[GW (G0W0@PBE)] NaZnCO3F (P-6m2), under 4 GPa pressure: calculated band gap = 4.8 eV